{"formula": "GaN", "sg": "P63mc", "case": "B on Ga's site at the threading mixed (a+c) dislocation, Burgers vector 1/3⟨11-23⟩, line along [0001], glide plane (1-100), lowest core structure found, one defect per 10.4 Å of line", "xc": "DFT (r2SCAN)", "B nearest-neighbour distance at the dislocation core (q = 0) [Å]": 1.44, "Löwdin charge on B at the dislocation core in charge state 0 [e]": 0.39, "separation between the most favourable binding site and the centre of the dislocation core in charge state 0 [Å]": 4.9, "excess Voronoi cell volume in the defect-free core at its preferred segregation site (charge state 0) [%]": 8.5}
{"formula": "Si28B6P4O75 model of BPSG with three B and two P for every 14 Si", "case": "reaction P=O + HF → P(F)-OH of one molecule with one P=O bond, representative site with d(P=O) = 1.45 Å, nearest-neighbour O at 1.45, 1.54, 1.57 and 1.60 Å from the attacked P, =O atom bound to 1 P", "xc": "transition-state theory on r2SCAN+rVV10", "remark": "not checked against measurements; the glass is a bond-switching model; other bonds change too; the highest of 2 saddles; no tunnelling or back reaction", "base-10 logarithm of the ZPE-inclusive rate prefactor in s⁻¹ at 900 °C": 12.3}
{"formula": "a-HfO2 (6.7 OH/nm²)", "case": "bis(ethylcyclopentadienyl)ruthenium adsorbed on a full inhibitor layer of 3-hexyne (bound by hexyne + H* → C6H11*; 2.5 per nm²), less one molecule per cell,, supercell area of 1.19 nm²", "xc": "rev-vdW-DF2//r2SCAN+rVV10", "remark": "not checked against measurements; crowded by its periodic images; one patch of a glass that a learned potential made", "non-dissociative adsorption energy (negative if bound) [eV]": -0.86}
{"formula": "amorphous SiO2 with 4.1 OH per nm²", "case": "reaction Mo(CO)6 → Mo(CO)5* + CO at a full inhibitor layer of butyl(dimethylamino)dimethylsilane (bound by SiMe2(nBu)(NMe2) + H* → SiC6H15* + C2H7N; 2.1 per nm²), 1.45 nm² cell, gas at 10 Pa", "xc": "transition-state theory on HSE06-D3(BJ)//r2SCAN+rVV10", "remark": "not checked against measurements; one patch of a glass that a learned potential made; the slab has a lower form; with estimated vibrations", "Arrhenius activation energy of the surface reaction starting from the adsorbed state at 250 °C [eV]": 1.68, "log k (base 10, k in s⁻¹) for the surface reaction from the adsorbed state at 250 °C": -4.1, "base-10 logarithm of the reverse rate coefficient in s⁻¹ at 250 °C": 8.6, "log10 γ (γ = reaction probability per collision) at 250 °C": -16.6}
{"formula": "amorphous Al2O3 with a surface fluorine density of 7.2 nm⁻²", "case": "surface Al atom (bonded to F and 2 O, and to F of the adsorbate; 1.0 Å below the adsorbate-free surface's top heavy atom) beside intact adsorbed SiF4, adsorption density 0.90 nm⁻²", "xc": "r2SCAN ΔSCF on r2SCAN+rVV10 geometries", "remark": "its lab check passed, but had no case like this; one small patch, and a learned potential made the glass; the surface is metastable, as it has a lower form; its calibration, in a metal, may not carry over; at best metastable, as a reacted form is lower; a bond of the surface opens", "Al 2p3/2 BE (vs. E_vac of the adsorbate-free surface, one-point calibration to experiment) [eV]": 81.47}
{"formula": "aqueous conversion of [La(C5H7O2)(H2O)7]²⁺ (tricapped trigonal prismatic, singlet, ligand bound by 2 carbonyl O) to [La(C5H7O2)(H2O)6]²⁺ (square antiprismatic, singlet, ligand bound by 2 carbonyl O)", "case": "balanced by liquid water; ligand, in any protonation state: acetylacetonate", "xc": "PBE0-D3(BJ)/SMD//B3LYP-D4 with no outer waters", "remark": "not checked against measurements", "standard free energy change ΔG° at 25 °C [kJ/mol]": -4.0}
{"formula": "H-covered Si(110)", "case": "band of the bend of SiH bonded to Ge and two Si (2 modes per cell) at the reacting site before the step H* + H* → H2(g) (at two bonded surface atoms (Ge-H and Ge-H)), 1.3 nm² cell", "xc": "r2SCAN+rVV10", "remark": "not checked against measurements; this method's intensities are noisy on Si and Ge, and weak ones by twofold or more", "per-cell infrared absorption intensity for light polarized normal to the surface [km/mol]": 1.1}
{"formula": "CoCp2 adsorbed on a free sheet of graphene", "case": "not dissociated, surface concentration 0.77E14 cm-2", "xc": "r2SCAN+rVV10", "minimum non-bonding separation of adsorbate H from surface C [Å]": 2.71, "largest change in cobalt-carbon bond length on adsorption [Å]": -0.034}
{"formula": "perovskite CaTiO3 with 1 Sn for Ti in 8 formula units", "case": "stress-free", "xc": "HSE06 on r2SCAN+rVV10 geometries", "remark": "not checked against measurements", "energy with respect to 0.875 CaTiO3 + 0.125 CaSnO3 in their perovskite phases [meV per formula unit]": 20.8}
{"formula": "gas-phase ion-pair formation e⁻ + GaHMe → GaMe⁺ + H⁻ + e⁻", "xc": "r2SCAN-D4//ωB97X-D3(BJ)", "remark": "not checked against measurements", "Eth (thermochemical, 0 K) [eV]": 8.80}
{"formula": "β-Si3N4", "sg": "P63/m", "case": "C on N's site next to Ge on Si's site, charge 0, spin 1/2, on the N site with 3 Si at a mean 1.73 Å, about Cs symmetry, nucleus: Si with 4 N at 1.72 to 1.75 Å, 3.45 Å from the atom with the most spin, mean of 2 alike", "xc": "PBEsol on HSE06 geometries", "remark": "the isotropic part lacks core polarization", "Si-29 contact hyperfine constant [MHz]": 2.62, "anisotropic HF interaction constant b for ²⁹Si (defined by A∥ = a + 2b) [MHz]": -0.47}
{"formula": "hydroxylated anatase TiO2(001) surface (4.7 terminal OH/nm²)", "case": "adsorbed product of the step O-H* + HfCl4 → O-HfCl3* + HCl, adsorption density 0.78 nm⁻²", "xc": "r2SCAN on r2SCAN+rVV10 geometries", "remark": "the real surface's full reconstruction is left out; the product may have lower forms", "adsorption-induced vacuum level shift ΔE_vac (relative to the surface without adsorbate) [eV]": 0.57}
{"formula": "Ca3Ga5", "sg": "Cmcm", "case": "r2SCAN structure, axes a < b < c", "xc": "r2SCAN + SOC + Boltzmann transport with a constant mean free path", "remark": "the same calculation in r2SCAN missed its lab check; so anisotropic that a polycrystal's value can lie far from the mean", "Hall carrier density at 295 K from the absolute value of the average Hall coefficient [×10²² cm⁻³]": 1.28, "Hall mobility μH at 295 K per nanometer of mean free path [cm2/V·s]": 1.50}
{"formula": "cleavage by aqueous HF2⁻ of the Si–N bond in the hydrogen-rich nitride or polysilazane cluster model SiH3-NHSiH3", "case": "1 M etchant, 3 more waters treated explicitly, associative channel", "xc": "ωB97M-V/SMD//B3LYP-D4", "remark": "this method missed its lab check", "electronic energy of the pre-reaction complex with respect to the separated reactants [kJ/mol]": -27.7, "ΔE_elec of TS1 (Si–F formation, H transfer) vs. separated reactants [kJ/mol]": -3.8, "ΔE_elec of the intermediate (adduct) vs. separated reactants [kJ/mol]": -72.0, "Eel(product complex) − Eel(separated reactants) [kJ/mol]": -92.7}
{"formula": "an N vacancy near the interface of pseudomorphic Al0.25Ga0.75N on GaN(0001)", "case": "6.0 Å into the Al0.25Ga0.75N from interface 1, the Ga face, (0001), of GaN against Al0.25Ga0.75N, at a site bonded to 1 Al + 3 Ga", "xc": "TASK", "remark": "one site in one model; a metastable level in HSE06; the same calculation in HSE06 missed its lab check", "E(+3/+2) − EV, with EV of GaN [eV]": 0.34, "E(+2/+1) − EV, with EV of GaN [eV]": 0.00}
{"formula": "amorphous InGaZnO4 of low density (5.24 g/cm³)", "case": "O atom (neighbours Ga at 1.83 Å (which has 4 O), In at 2.09 Å (5 O), In at 2.19 Å (5 O)), defect-free, quenched sample 4", "xc": "HSE06 ΔSCF on r2SCAN geometries", "remark": "not checked against measurements; a learned potential made the glass", "ΔEB(O 1s) with respect to the pristine-film O average [eV]": -0.04}
{"formula": "bare Mo(110)", "case": "surface Mo atom (bonded to 10 Mo, and to C of the adsorbate; level with the adsorbate-free surface's top heavy atom) beside intact adsorbed CO, coverage 0.89 per nm²", "xc": "r2SCAN ΔSCF on r2SCAN+rVV10 geometries", "Mo 3d5/2 XPS peak position on a Fermi-referenced binding-energy scale calibrated with one measured line [eV]": 227.78, "Mo 3d5/2 binding energy shift relative to the substrate peak [eV]": -0.11, "Mo 3d5/2 CLS in the initial-state approximation, relative to the substrate peak [eV]": -0.08, "Mo 3d5/2 final-state shift vs. the substrate line [eV]": -0.03}
{"formula": "Si32P4O74 model of phosphosilicate glass with one phosphorus atom per eight silicon atoms", "case": "reaction Si-O + HF → Si-F + H-O of one molecule with one Si-O bond, one scissile bond of 1.62 Å selected for a low-lying transition state, with 4 O around the target Si and 2 Si around the leaving O, whose other bond is at 132° to it", "xc": "r2SCAN on r2SCAN+rVV10 geometries", "remark": "the same calculation in r2SCAN+rVV10 missed its lab check on reaction energies; the glass is a bond-switching model", "reaction energy relative to the gas-phase molecule and the pristine glass (negative = exothermic) [eV]": -0.47}
{"formula": "gaseous Ru(acac)3", "case": "name: tris(acetylacetonato)ruthenium", "xc": "B2GP-PLYP-D3(BJ)//ωB97X-D3(BJ)", "remark": "not checked against measurements", "vertical IP [eV]": 6.63, "adiabatic ionization energy (AIE) [eV]": 6.41, "vertical electron affinity EA_v [eV]": 1.46, "AEA [eV]": 1.64, "vertical detachment energy of the anion [eV]": 1.80}
{"formula": "WSi2 film grown by thermal ALD from sequential WCl5 and SiH3N(CH3)2 exposures, in that order, on Si-terminated tetragonal-phase WSi2(112)", "case": "doses: 10 Pa for 2 s then 100 Pa for 10 s, with 5 s purges", "xc": "a mean-field microkinetic model on rev-vdW-DF2 (worse than guessing on published processes)", "remark": "this model missed its lab check; some by-products' volatility is assumed; saturation is unsure, as dense layers rebuild the surface; rests on which adsorbates are assumed to crowd each other; the precursor may go on decomposing, so the real window may end far lower; the film may be impure; by-products leave only because the model's crowding weakens their binding; a dose's limit may be the assumed depth at some temperatures; near this end, the cycles swing, perhaps falsely, and their mean is taken", "low-temperature edge of the ALD window for temperatures scanned from 50 to 400 °C [°C]": 225}
{"formula": "the gas-phase ion-pair formation e⁻ + SeMe(SiH3) → SeMe⁻ + SiH3⁺ + e⁻", "xc": "r2SCAN-D4//ωB97X-D3(BJ)", "remark": "not checked against measurements", "Eth (thermochemical, 0 K) [eV]": 9.67}
{"formula": "a-GaZnO (Ga:Zn = 1:2)", "case": "O atom (bonded to 1 Ga and 2 Zn; 3.19 Å from the defect) at an O vacancy (charge +2; the missing O was bonded to 1 Ga and 2 Zn; nearest metals Zn at 2.5 Å, Zn at 2.5 Å, Ga at 2.9 Å, Ga at 3.1 Å and Ga at 3.4 Å)", "xc": "DFT (r2SCAN)", "remark": "such values missed their lab check; a learned potential made the glass; includes a lasting rearrangement of the glass", "NQCC C_Q for ¹⁷O [MHz]": 4.75, "asymmetry parameter of the nuclear quadrupole interaction": 0.21}
{"formula": "a-InGaO (In:Ga = 3:1)", "case": "O atom (bonded to 4 In; 3.84 Å from the defect) at an O vacancy holding two H (charge +2; as one H on metal and a hydroxyl; the missing O was bonded to 3 In; nearest metals In at 1.8 Å, In at 2.2 Å, In at 2.3 Å, In at 3.7 Å and In at 3.7 Å)", "xc": "DFT (r2SCAN)", "remark": "such values missed their lab check; a learned potential made the glass", "NQCC C_Q for ¹⁷O [MHz]": 3.91, "asymmetry parameter of the nuclear quadrupole interaction": 0.48}
{"formula": "amorphous 3:1:2 indium-gallium-zinc oxide", "case": "O atom (neighbours In at 2.08 Å (which has 6 O), In at 2.10 Å (5 O), In at 2.10 Å (5 O)), defect-free, melt-quenched sample 4", "xc": "DFT (r2SCAN)", "remark": "not checked against measurements; a learned potential made the glass", "initial-state contribution to the O 1s binding energy shift from the average over O atoms in the defect-free film [eV]": -0.68}
{"formula": "HCl* → Cl* + H* on Cl-precovered Rh(111) (7.0 Cl atoms/nm²)", "case": "A = 1.01 nm²", "xc": "RPBE//rev-vdW-DF2", "remark": "it binds differently on the clean surface; the clean surface's value is doubtful", "transition-state destabilization relative to the clean surface, both energies referenced to the gas (positive = less stable) [eV]": 0.71}
{"formula": "the gas-phase ion-pair formation e⁻ + IrF2Cl2 → IrF2Cl⁺ + Cl⁻ + e⁻", "xc": "r2SCAN-D4//ωB97X-D3(BJ)", "remark": "not checked against measurements; a ground state's spin is unsure", "Eth (thermochemical, 0 K) [eV]": 9.52}
{"formula": "bare NiSi(010), in the setting Pnma, whose b is the shortest axis", "case": "I atom (bonded to 2 Ni of the surface) of reacted SiH2I2 (split into SiH2 (on Ni and Si), I (on Ni) and I (on Si)), coverage 0.89 per nm²", "xc": "r2SCAN on r2SCAN+rVV10 geometries", "remark": "the thin slab distorts; the surface is metastable, as it has a lower form; other products may be lower", "ground-state q_Bader(I) [e]": -0.29, "Bader charge on I in the core-hole state, including the charge of the hole [e]": 0.04, "Bader electrons gained by the adsorbate upon core-hole creation (overestimates the charge transfer)": 0.73}
{"formula": "monolayer of MoS2, then modified (added O: 0.7 per nm²)", "case": "recoil ejection of O from the surface, outermost O atom with 1 O-S bond to the surface, recoil along the outward surface normal, 1.40 nm² cell, 0 K", "xc": "RPBE on r2SCAN geometries", "remark": "not checked against measurements", "frozen-geometry removal energy E_rem of neutral O [eV]": 3.25}
{"formula": "gas-phase EI fragmentation Y(SiH3)Cl2 + e⁻ → [Y(SiH3)Cl]⁺ + Cl + 2e⁻", "xc": "B2GP-PLYP-D3(BJ)//ωB97X-D3(BJ)", "remark": "not checked against measurements", "Eth (thermochemical, 0 K) [eV]": 11.64}
{"formula": "model native oxide of Mo: a-MoO3, 4.1 OH nm⁻²", "case": "reaction O-H* + HfCl4 → O-HfCl3* + HCl at a full inhibitor layer of butylphosphonic acid (bound by BuPO3H2 + OH* → PC4H10O3* + H2O; 3.4 per nm²), less one molecule per cell,, supercell area of 1.46 nm²", "xc": "optB88-vdW//r2SCAN+rVV10", "remark": "not checked against measurements; a structure isn't fully relaxed; one patch of a glass that a learned potential made; the reference layer relaxed to a lower form", "ΔE_rxn (separated reactants → separated products) [eV]": -1.23}
{"formula": "CH2C(C)C(C)CHCHCC adsorbed on the Ru (0001) facet", "xc": "r2SCAN+rVV10//rev-vdW-DF2", "remark": "the same calculation in rev-vdW-DF2 missed its lab check", "formation energy (reference species: CH4(g), H2(g)) [eV]": 10.28}
{"formula": "surface reaction NH3_ads → NH2_ads + H_ads on single-crystal Ir(111)", "xc": "harmonic transition-state theory on r2SCAN+rVV10//rev-vdW-DF2", "remark": "the same calculation in rev-vdW-DF2 missed its lab check on barriers", "log10 kf(200 °C) in s⁻¹": -0.3, "log10 kf(300 °C) in s⁻¹": 2.0, "log10 kf(400 °C) in s⁻¹": 3.6, "base-10 logarithm of the per-site reverse rate constant in s⁻¹ at 300 °C and unit coverages": 4.0, "reactive sticking coefficient at 300 °C (log10)": -1.5}